DFT results

According to DFT-LDA, intermetallic RhPdZnAl (space group P4mm, no. 99) has a volume of 13.2 Å³ per atom.